Pt4CdSc [F-43m, #216] by DFT (PBEsol) -> density of states N(E) averaged over approximately E_F ± 0.2 eV 0.395 states/eV per atom, Hill shear modulus 77.29 GPa, VRH Young's modulus 205.0 GPa, elastic modulus C11 270.3 GPa, elastic modulus C12 159.7 GPa, elastic modulus C44 96.72 GPa